Computed values

Within PBEsol, a neutral Sn-site vacancy (next to 4 Ge) in Sn₂Ge₇Si₃ (P3m1, trigonal) (36 atoms/cell) (remark: doubtful: the moment doesn't fit the electron count, so bands are partly filled on this k-mesh) is found to have a net magnetic moment of the simulation cell (spin only) of 0.664 μ_B and a maximum spin magnetic moment on a single atom of 0.155 μ_B.
Within MACE-MPA-0 (machine-learned potential), monoclinic cobalt monogermanide(100) (11.3 Å thick layer) is found to have a specific surface energy of 1.7 J/m2.
Within PBE0@PBE, GeSiO4 (Cmmm) is found to have a calculated band-gap energy of 5.8 eV.
Within PBEsol, MgZn₅O₆(100) (C2, monoclinic) (4.8 Å thick layer) is found to have an ionisation energy of 6.0 eV.